According to PBEsol, In3AlAs4 [Cm] (-1.5% biaxial strain in the (001) plane, other dimensions held) has a mean nearest-neighbor separation of 2.517 angstrom, a shortest center-to-vertex distance in the In coordination polyhedron of 2.580 angstrom and a first-shell In bond distance (max.) of 2.634 angstrom. According to PET-OMat-S+D3(BJ) (machine-learned potential), a two-dimensional (2D) nanosheet of Hf3S5Te has a lowest optical-branch frequency at the BZ center (negative for an imaginary mode) of 46.21 1/cm. At the PBE0@PBE level, a sheet of MoS2 shows an EA of 3.62 eV. According to PET-OMat-S (machine-learned potential), Pb2SeTe [P3m1] has a lowest optical-branch frequency at the BZ center (negative for an imaginary mode) of 29.37 1/cm. According to MACE-MPA-0 (machine-learned potential), KFe2Sb2 [#139] has a C11 of 44.57 GPa, a C12 of 63.67 GPa, a C13 of 36.13 GPa, a C33 of 74.09 GPa and a C44 of 25.52 GPa. At the PBEsol level, a two-dimensional (2D) nanosheet of PtSe2 shows a valence band maximum below the vacuum level of 5.73 eV. According to revPBE, TlBiSe2 [#166] has a mean atomic volume of 31.9 Å^3/atom. At the PBE level, HfSnTe2Se2 [C2] (-0.75% uniaxial strain along [100]) (remark: doubtful) shows a reciprocal of the direction-averaged inverse hole effective mass of 0.715 m0. At the WC level, L12 PdNi3 shows a DOS within ~0.2 eV of EF of 1.618 states/eV per atom, an average Fermi velocity of 2.628 10⁵ m/s, a spin polarisation in the vicinity of the Fermi level of -76.65 % and a largest local spin magnetic moment μ_spin of 0.748 μB. According to MACE-MPA-0 (machine-learned potential), SnGeSi10 [Cm] (-1% biaxial strain in the (100) plane) has an E(ε) − E(0) of 2.447 meV atom⁻¹ and a mean in-plane stress σ∥ (positive = tensile) of -1.793 GPa. At the PBEsol level, 10H-ZnS (-3% strain along the [1-100] axis, no transverse cell relaxation) shows a mean nearest-neighbor separation of 2.291 angstrom, a shortest center-to-vertex distance in the S coordination polyhedron of 2.290 angstrom and a first-shell S bond distance (max.) of 2.304 angstrom. At the PBE level, Sr2HfSnO6 [#123] shows a calculated Eg (direct) of 3.056 eV. According to PBEsol, PdTe2 [P-3m1] (+1.6% biaxial strain in the (0001) plane) has a unit-cell parameter a of 4.105 angstrom, a c-axis length of 4.973 angstrom, a mass density of 8.276 g/cm^3, a mean nearest-neighbor separation of 2.712 angstrom, a shortest center-to-vertex distance in the Te coordination polyhedron of 2.712 angstrom and a first-shell Te bond distance (max.) of 2.712 angstrom. As measured, unstrained PdTe2 (Cd(OH)2 type, P-3m1) has a = 4.037, c = 5.126 Å (293 K, X-ray powder diffraction). As measured, unstrained PdTe2 (CdI2 type, P-3m1) has a density of 8.29 g/cm³ (polycrystal). According to SevenNet-0 (machine-learned potential), Fe2Co3Pt7Cu2 [#99] has a GH of 58.39 GPa, a Young's modulus E in the Hill approximation of 159.0 GPa, a C11 of 287.4 GPa, a C12 of 139.8 GPa, a C13 of 153.6 GPa and a C33 of 249.9 GPa. According to PBE0, ordered W0.75Mo0.25Se1.5Te0.5 [#25] (under +3.6% shear between [010] and [001]) has a calculated Eg (direct) of 2.121 eV. At the PBEsol level, MnFe7B4 [Cmm2] (-1.2% biaxial strain in the (001) plane) shows a unit-cell parameter a of 4.084 angstrom, a cell length b of 6.998 angstrom, a c-axis length of 7.095 angstrom, a mass density of 8.011 g/cm^3, a mean nearest-neighbor separation of 2.097 angstrom and a shortest center-to-vertex distance in the Mn coordination polyhedron of 2.122 angstrom. At the SevenNet-0 (machine-learned potential) level, AgCuSn2 [#164] shows a ΔEf of -0.01 eV atom⁻¹. At the PBE+D3 level, alpha-LiBi (under 4 GPa) shows a mean atomic volume of 21.0 Å^3/atom. At the PW91 level, Mg3Cd4HgTe8 [Pm] shows a me* of 0.09 m0. According to HSE06@PBE, GeSi2O6 [C2] (+3% shear strain between [010] and [100]) has a calculated Eg (direct) of 6.821 eV. At the PET-OMAD-S (machine-learned potential) level, SiSeH2 [#123] (fixed SiTeH2 cell) (remark: without LO-TO splitting) shows a highest Γ-point phonon frequency of 1489 1/cm. At the r2SCAN+rVV10 level, MoRuN [I-4m2] (at 12 GPa) shows a calculated energy band gap of 0.00 eV. At the PET-MAD-S 1.6 (machine-learned potential) level, VHfSiN [#160] (remark: without LO-TO splitting) shows a highest Γ-point phonon frequency of 566 1/cm. According to PBE, a two-dimensional (2D) nanosheet of H2ZnO2 (biaxially strained in plane by +0.5%) has a valence band maximum below the vacuum level of 3.84 eV.